| crystal | space group | system | theory | remark | electron band mass [m_e] |
|---|---|---|---|---|---|
| Hf₃S₅Se | Cm | - | PBE+D3(BJ) | doubtful | 0.53 |
| 3R-MoS2 | R3m | sheet, 2 layers | non-SCC DFTB+LJ (tight binding) | - | 0.60 |
| 1T-tin disulfide | - | 2D sheet, 1 ML | r2SCAN+rVV10 | - | 0.37 |
| ordered In₀.₂Al₀.₆Ga₀.₂Sb | Pm | - | DFT (PBEsol) | - | 0.13 |
| gold(I) bromide | P4₂/ncm | 2D sheet, 1 ML | r2SCAN+D3(BJ) | doubtful | 1.80 |
| silver tetrachloroaluminate | C2/m | 2D sheet, 1 ML | PBE+D3(BJ) | - | 0.44 |
| BaSrTiPbO₆ | Cm | - | DFT (PBEsol) | - | 0.40 |
| BaLa2HfO6 | P21/c | - | WC | - | 0.66 |
| ordered Ba₀.₂₅Sr₀.₇₅S | Pm-3m | - | DFT-LDA | - | 0.42 |
| ordered Ba₀.₅Sr₀.₅ZrO₃ | I-42m | - | r2SCAN meta-GGA | - | 0.70 |
| ordered Sr₀.₅Ca₀.₅SnO₃ | I-42m | - | DFT (PBEsol) | - | 0.30 |
| Mg₆S₄TeSe | P3 | - | PBE+D3(BJ) | - | 0.23 |
| YAl4N5 | C2/m | - | DFT (PBEsol) | - | 0.48 |
| TlGaTeSe | Ima2 | - | r2SCAN meta-GGA | - | 0.41 |
| YScInN3 | P3m1 | - | BLYP | - | 0.49 |
| ordered GaAlSe₂.₅S₀.₅ | Cm | - | DFT (PBE) | - | 0.20 |